* Cu3RuO6 (R-3), (10-11) surface: DFT (r2SCAN) surface energy 0.96 J/m²
* NaLuCl4 (Pbcn): Boltzmann equation in r²SCAN share of the lattice thermal conductivity that is tunnelling between modes at 300 K by the Boltzmann equation in r2SCAN 28.57 %, ratio of the best direction's lattice thermal conductivity to the worst's at 300 K by the Boltzmann equation in r2SCAN 1.65, lattice thermal conductivity in its worst direction at 300 K by the Boltzmann equation in r2SCAN 0.50 W/(m K), mean width of the phonons, as a share of their frequency, at 300 K by the Boltzmann equation in r2SCAN 6.79 %, mean lattice thermal conductivity at 300 K by the Boltzmann equation in r2SCAN 0.62 W/(m K), mean lattice thermal conductivity in r2SCAN at 300 K in grains of 20 nm 0.443 W/(m K)
* Na8Si7O18 (No. 167): DFT (r2SCAN) bulk modulus 126 GPa
* CoMn3Si (No. 198): DFT (PBEsol) (remark: the magnetic order is undecided) largest atomic moment 2.17 μB, magnetisation 0.27 T, size of the spin polarisation at Fermi level 4 %, lead of parallel spins over the best other order -34 meV per magnetic atom
* Ca5Si2N6 (No. 15): DFT (r2SCAN) electronic permittivity by r2SCAN 4.81
* Mg3ZnS4 (Pmn21), wavelength: 355, thickness: 2000, diameter: 50, bias: 3, gap: HSE06, bands: semilocal: HSE06, without spin-orbit coupling computed band gap in the photodiode 4.25 eV
* HgTe (No. 216): Boltzmann equation in r²SCAN+rVV10 mean width of the phonons, as a share of their frequency, at 300 K by the Boltzmann equation in r2SCAN 10.82 %
* GaMnBaF7 (No. 15): r²SCAN+U net moment 0.00 μB per atom
* FeCs3Br5 (No. 140): DFT (r2SCAN) (remark: the magnetic order is undecided) largest atomic moment 3.43 μB, magnetisation 0.13 T, lead of parallel spins over the best other order 0.0 meV per magnetic atom
* Sr2CdSbP (Cmc21), (001) surface: r²SCAN+rVV10 (remark: may be polar) surface energy 0.84 J/m²
* Ga2InN3 (No. 36): hybrid DFT (HSE06) computed least direct gap 2.15 eV
* ordered MgSn0.5Si0.5P2 (No. 82): a model fitted to full electron-phonon transport (PBEsol, on bands fitted to HSE06's, with spin-orbit coupling) best power factor with electrons, as a mean over directions, by a model fitted to full matrix elements 11 μW/(cm K²)
* B-site ordered inverse spinel Fe2NiO4 (No. 91), temperature: 300, grain: 20: r²SCAN+U share of the heat-carrying phonons' scattering that is by four-phonon collisions at 300 K by the Boltzmann equation in r2SCAN+U 3.5 %, free path beyond which half of the heat is carried at 300 K by the Boltzmann equation in r2SCAN+U 224.0 nm
* SnGa4Sb2Te (No. 121), (103)-oriented surface: r²SCAN+rVV10 surface energy 0.70 J/m²
* diamond cubic Si (Fd-3m): hybrid DFT (HSE06) computed least direct gap 3.31 eV [measured: smallest direct gap = 3.4 eV (diamond, approximate)]
* Cd2CP2O6Cl2·5H2O (No. 2): DD-r²SCANH with spin-orbit coupling excess of the least direct gap over the band gap by DD-r2SCANH 0.22 eV